According to r2SCAN+U, BaCo3(CO3)4 [R3] has a splitting between the top valence band and the next same-spin band of 0.00 eV.